First-principles data

| compound | symmetry | case | functional | theoretical band gap [eV] | experiment |
|---|---|---|---|---|---|
| wurtzite aluminum phosphide | - | (10-10) facet, film thickness 10.0 Å | revTPSS | 1.90 | bulk AlP (zincblende, F-43m): band gap = 2.4 eV (indirect) |
| MnFeAl2F10 | C2/m | - | HSE06 hybrid DFT | 4.59 | - |
| Al2Cu | P2/m | - | r2SCAN+rVV10 | 0.00 | Al2Cu (Al2Cu type, I4/mcm): band gap = 0 eV (a metal, no gap) |
| YSc2GaN4 | P1 | - | HSEsol | 1.63 | - |
| ZrTa5C6 | C2/m | (100) facet, film thickness 9.6 Å | DFT (PBE) | 0.00 | - |
| silver chloride | - | slab model of the (001) surface, thickness ~11 Å, Na replacing the outermost Ag atoms | HSE06 hybrid DFT | 3.27 | - |
| Mg3SSe2 | P3m1 | (11-20) facet, film thickness 8.3 Å | DFT (PBEsol) | 2.87 | - |
| Cd2ZnSSe2 | I-4m2 | (100) facet, film thickness 8.4 Å | HSE06@PBE | 2.37 | - |